Simulation summary

| Crystal | Symmetry | Case | Method | Remark | net magnetic moment μ [Bohr magnetons per atom] |
|---|---|---|---|---|---|
| huntite-type LaFe3B4O12 | - | biaxial ε∥ = -0.75%, (0001) plane | rSCAN | not the ground state | 0.75 |
| orthorhombic Fe-Co-Pt-Ni compound Fe3CoPt3Ni5 | Pmm2, no. 25 | biaxial ε∥ = +2%, (001) plane | PBE | - | 1.25 |
| hexagonal Gd-Fe-Ga compound GdFe2Ga9 | P6/mmm, no. 191 | - | PBE+U | - | 0.62 |
| orthorhombic Mn-Fe-Pt-Ni compound Mn2FePtNi4 | Pmm2, no. 25 | biaxial ε∥ = -3%, (010) plane | r2SCAN | - | 1.61 |
| monoclinic MnBiS2Cl | C2/m, no. 12 | biaxial ε∥ = +2%, (001) plane | BLYP+U | - | 1.00 |
| orthorhombic Ni-Au-In-Sn compound Ni3Au3InSn | Pmm2, no. 25 | - | LDA | - | 0.06 |
| Mo2VReS8 | P-6m2 | - | HSE06 | - | 0.16 |
| tetragonal manganese silver nitride (Mn3AgN) | P-4m2, no. 115 | - | LDA | - | 0.00 |